Formula & Space group & Case & Functional & Remark & Result \\
\hline
bixbyite In2O3 & Ia-3 & C on O's site next to Ti on In's site, charge +2, spin 1/2, on the In site with 6 O at a mean 2.19 Å, about C1 symmetry, nucleus: Ti with 5 O at 1.97 to 2.07 Å and 1 C at 1.99 Å, part of the defect, 1.99 Å from the atom with the most spin & PBEsol on HSE06 geometries & not checked against measurements & quadrupole coupling eQVzz/h of ⁴⁷Ti -35.5 MHz \\
Ru & Fm$\bar{3}$m, cubic & strained along the (110) plane normal, no lateral cell relaxation & RPBE & not checked against measurements; in r2SCAN an instability sets in before the peak & ideal strength in uniaxial strain (first peak of the true stress) 46.6 GPa; engineering tensile strain at the peak stress 21 % \\
reaction Ni(tmeda)Cl2* → Ni(CH3N(CH2)CH2CH2N(CH3)CH3)Cl2* + H* on Ni/Si-terminated NiSi(111) precovered with 7.8 Ni per nm² & - & 1.54 nm² cell, tmeda: tetramethylethylenediamine & r2SCAN+rVV10//rev-vdW-DF2 & the same calculation in rev-vdW-DF2 missed its lab check on clean surfaces' barriers; may be bound too weakly, as this method favours another spin; the clean surface's value is doubtful; it binds differently on the clean surface & energy of the transition state less that on the clean surface, both relative to the gas -1.24 eV \\
clean Co(0001) & - & F atom (bonded to C; one of 6 alike) of intact adsorbed hexafluorobutadiene, adsorbed at a surface density of 1.19 × 10¹⁴ per cm² & PBEsol ΔSCF on r2SCAN+rVV10 geometries & not checked against measurements & core-level F 1s binding-energy shift (relative to F bonded to C in gaseous C4F6, a mean over 6 such atoms, after adding the adsorbate-free surface's work function) -3.23 eV \\